DFT results

formula  symmetry  case  observed  functional  result
CdPSe3  R-3, rhombohedral  -  a = 6.49 Å (rhombohedral), density 5.12 g/cm³ (rhombohedral, experimental density)  r²SCAN+D3(BJ)  unit-cell parameter a 6.516 Å; lattice parameter c 20.19 Å; density 5.104 g/cm^3; average nearest-neighbor distance ⟨dNN⟩ 2.315 Å; average distance from P to its 4 nearest neighbors 2.208 Å
LiGaVS4 (lithium gallium vanadium sulfide)  Imma, orthorhombic  -  -  PBEsol  unit-cell parameter a 6.714 Å; cell parameter along the b axis 7.197 Å; lattice parameter c 10.41 Å; density 3.377 g/cm^3; average nearest-neighbor distance ⟨dNN⟩ 2.360 Å; average distance from V to its 6 nearest neighbors 2.368 Å
Au2P3 (gold phosphide)  C2/m, monoclinic  C_P (3-fold site), sublattice concentration 1/18  -  r²SCAN  unit-cell parameter a 5.834 Å; cell parameter along the b axis 14.36 Å; lattice parameter c 4.661 Å; ⟨dNN⟩ (dopant site, 3-fold coordination) 1.802 Å; relative variation of the volume per atom -2.578 %
AlInPAs  Pmm2, orthorhombic  Si_P, sublattice concentration 1/8  -  PBEsol  unit-cell parameter a 4.068 Å; cell parameter along the b axis 4.094 Å; lattice parameter c 5.798 Å; ⟨dNN⟩ (dopant site, 4-fold coordination) 2.491 Å; relative variation of the volume per atom 0.641 %
BiSbS3  Cm, monoclinic  Hf_Bi (3-fold site), sublattice concentration 1/6  -  PBE+D3(BJ)  unit-cell parameter a 14.41 Å; cell parameter along the b axis 3.881 Å; lattice parameter c 8.554 Å; ⟨dNN⟩ (dopant site, 3-fold coordination) 2.443 Å; relative variation of the volume per atom -1.557 %
gold (Au)  -  Fe_Au, sublattice concentration 1/27  -  PBEsol  unit-cell parameter a 4.069 Å; ⟨dNN⟩ (dopant site, 12-fold coordination) 2.837 Å; relative variation of the volume per atom -0.818 %
germanium antimonide (GeSb)  P63/mmc, hexagonal  -  -  PBE  unit-cell parameter a 4.014 Å; lattice parameter c 7.146 Å; density 6.474 g/cm^3; average nearest-neighbor distance ⟨dNN⟩ 2.926 Å; average distance from Ge to its 6 nearest neighbors 2.926 Å
stannite-type InZn2CuSe4  -  -  -  PBE  unit-cell parameter a 5.811 Å; lattice parameter c 11.63 Å